- C11H15NO5 [P-1]: r2SCAN+rVV10 nearest neighbours (C–H) 1.08 Å, nearest neighbours (C–O) 1.21 Å, nearest neighbours (C–C) 1.33 Å, nearest neighbours (C–N) 1.38 Å